Simulation summary

formula, case, theory, remark, result
Al2O3/Al0.25Ga0.75N(0001), Al atom (bonded to 3 N at 1.87 to 1.93 Å; 1.9 Å from the defect's centre; 3.5 Å into the Al0.25Ga0.75N from the interface at the Ga face (0001) of Al0.25Ga0.75N) at an N vacancy (charge 0; spin moment 1 μB; 4.0 Å into the Al0.25Ga0.75N from the interface at the Ga face (0001) of Al0.25Ga0.75N) in a stack, r2SCAN ΔSCF on HSE06 geometries, "atoms' shifts narrowly missed their lab check; one small model of the interface; the glass has partly ordered; the mean of any spin-split line; includes a move of the unpaired electrons, which photoemission may not show; the frozen core made Al's shifts 12% off in test molecules", Al 2p XPS chemical shift relative to the average binding energy inside defect-free Al0.25Ga0.75N 0.09 eV
bare bixbyite In2O3(111), "recoil ejection of In from the surface, T = 0 K, cell area A = 1.78 nm², outward recoil ⊥ surface, In bound to 5 substrate O atoms, height −0.87 Å relative to the topmost atom", r2SCAN molecular dynamics, "not checked against measurements; it probably comes clear as an ion, and the cost of making it neutral is counted", threshold energy for recoil ejection 15.3 eV; ratio of the threshold recoil energy T_th to the fixed-atom removal energy E_rem 1.28
"Al(CH3)2Cl* dissociation to Al(CH3)Cl* + CH3* on Sc-precovered Al3Sc(111) (Al/Sc termination, 10.3 Sc adatoms nm⁻²)", slab cell with a surface area of 1.16 nm², RPBE//rev-vdW-DF2, "the barrier may be too high, as the path starts above the reactants' lowest state", saddle-point energy with respect to the gaseous reactant -1.32 eV
reaction Rh(EtCp)(cod)* → Rh(cyclo[CH2CH2CHCHCH2CHCHCH])(EtCp)* + H* on Rh(211) precovered with 7.9 NH per nm², "1.78 nm² cell, cod: 1,5-cyclooctadiene", rev-vdW-DF2, this method missed its lab check on clean surfaces' barriers, transition-state energy relative to the adsorbed reactant 1.03 eV
cyclo[C(CH2CH3)(SiH3)CHCHCHCH]* decomposition to adsorbed ethylcyclopentadienyl and SiH3* over Co/Si-terminated CoSi2(110), -, harmonic transition-state theory on RPBE//rev-vdW-DF2, "a lower path, on which other bonds change too, may exist; it probably has a faster way to split", "log10 of the forward rate constant in s⁻¹ at 200 °C -11.6; log10 of the forward rate constant in s⁻¹ at 300 °C -7.2; log10 of the forward rate constant in s⁻¹ at 400 °C -4.1; log10 of the reverse rate constant in s⁻¹ at 300 °C, per site at unit coverages -12.9; common logarithm of the reaction probability per molecule striking the surface from the gas at 300 °C -24.7"
tungsten vacancy near the interface of amorphous HfO2 on monolayer WSe2, "3.2 Å into the monolayer WSe2 from interface 1, at a site bonded to 6 Se, Fermi level at the VBM of monolayer WSe2, against bcc W", HISS, one site in one model; the carrier is trapped on other atoms nearby; a hybrid's energy for a metal is a doubtful reference; not checked against measurements, "ΔE_f, charge state -2 6.91 eV"
β-Si3N4(0001) with 6.0 NH2 and 6.0 NH per nm², "reaction N-H* + In(acac)3 → N-In(acac)2* + Hacac (first ligand exchange), 1.50 nm² cell", HSE06-D3(BJ)//r2SCAN+rVV10 with a ωB97M-V cluster correction, not checked against measurements, pre-reaction adsorption energy (negative = energetically favorable) -1.46 eV; reaction energy from separated reactants to separated products 0.35 eV; reaction energy from isolated reactants to adsorbed products (before desorption) -0.35 eV; ΔE for desorption of the volatile product 0.70 eV
Co(PF3)4 adsorbed on Co/Si-terminated CoSi(100) precovered with 5.1 P per nm², 1.56 nm² cell, RPBE//rev-vdW-DF2, the same calculation in rev-vdW-DF2 missed its lab check on clean surfaces; the surface itself rearranges; an adsorbed state may be short-lived; it binds differently on the clean surface, adsorption energy difference from the bare surface (positive if weaker) 0.58 eV
"α-cristobalite SiO2(101) with 4.9 single silanols per nm², after adding 2.5 HF per nm²", "one impact of a neutral 25 eV Ar atom, perpendicular incidence, target point 0.1 Å from the highest Si, line 0.65 Å from F lying 0.4 Å above the top and 0.10 Å from Si lying 1.1 Å below the top, substrate at 0 K, depth zero at the host's highest atom and negative above it", r2SCAN molecular dynamics, "one trajectory, not a mean", projectile–nearest-atom separation at 1.2 fs 3.24 Å; projectile–nearest-atom separation at 7.1 fs 2.61 Å; projectile–nearest-atom separation at 13 fs 2.01 Å; projectile–nearest-atom separation at 20.4 fs 1.61 Å; projectile–nearest-atom separation at 30.8 fs 2.33 Å; projectile–nearest-atom separation at 43.4 fs 2.00 Å
"InGaZnO4 (amorphous, surface OH: 6.9 nm⁻²)", "band of the antisymmetric deformation of CH3 bonded to Ga (4 modes per cell) at the reacting site before the step O-GaMe2* + H2O → O-GaMe(OH)* + CH4 (earlier: GaMe3 binds at O-H and loses Me as CH4), 1.2 nm² per periodic cell", rev-vdW-DF2, "not checked against measurements; one small patch, and a learned potential made the glass", surface-normal component of the infrared intensity per cell 3.2 km/mol
glassy Ga2O3, "Ga atom (bonded to 5 O; 2.62 Å from the defect) at interstitial H (charge +1; as a hydroxyl; nearest metals Ga at 2.5 Å, Ga at 2.5 Å, Ga at 2.6 Å, Ga at 2.8 Å and Ga at 2.8 Å)", LAK on r2SCAN geometries, such values missed their lab check; a learned potential made the glass, ⁷¹Ga quadrupolar coupling constant C_Q 20.9 MHz
InGaZnO4 (R3m) with B on 11.1% of the Ga sites (1.4×10²¹ cm⁻³), "crystal with Ga and Zn in separate layers, periodic array of neutral dopants, at the undoped r2SCAN lattice, site symmetry m, no spin-orbit coupling", TASK on r2SCAN geometries, "not checked against measurements; another form is close in energy, and other methods may prefer it", E_C(doped) − E_C(undoped) with the host cores aligned -0.048 eV; fraction of spectral weight preserved at the conduction band edge 92 %; fraction of the conduction band edge state on boron 1.0 %
amorphous indium gallium zinc oxide with an atomic ratio of In:Ga:Zn = 3:2:1, "Ga atom (bonded to 5 O; 2.44 Å from the defect) at interstitial H (charge -1; as a hydroxyl; nearest metals Ga at 2.4 Å, In at 2.8 Å, Zn at 2.9 Å, Zn at 3.0 Å and Ga at 3.6 Å)", LAK on r2SCAN geometries, "such values missed their lab check; a learned potential made the glass; it may ionize in a larger cell; metals trap two of the electrons, and in HSE06 such forms are almost never as stable as charge +1; includes a lasting rearrangement of the glass", ⁷¹Ga quadrupolar coupling constant C_Q 18.3 MHz
nitrided SiO2 on the 4H-SiC{0001} faces, added Al atom (bonded to 3 C at 1.91 to 1.92 Å; 3.5 Å into the 4H-SiC from the interface at the Si face (0001) of 4H-SiC) at Al on Si's site with added H (charge 0; 1.5 Å into the 4H-SiC from the interface at the Si face (0001) of 4H-SiC) in a stack, HSE06, one small model of the interface, "q_Al (IAO, ground state) 0.89 e"
the reaction Al(CH3CH(CH2)CH3)2(EtCp)* → Al(CH3CH(CH2)CH3)(EtCp)* + CH3CH(CH2)CH3* on Al/Ru-terminated RuAl(110), -, rev-vdW-DF2, "this method puts whole depositions too far uphill; an adsorbate's ring lies on the surface, and has nearly left its metal", "reaction energy E_rxn, non-interacting separate adsorbates -0.29 eV"
"heavily silicon-doped AlP (F-43m, 1.5×10²¹ dopant atoms/cm³ on 6.25% of the aluminum sites)", "periodic dopants in charge state q = 0, undoped lattice parameters from r2SCAN, w/o SOC", HSE06 on r2SCAN geometries, not checked against measurements, Fermi energy measured from the bottom of the conduction band for rigid filling of the undoped host bands with as many electrons 0.534 eV; g(E_F) of the undoped host in the rigid-band model at equal electron concentration 5.2e+21 per eV per cm³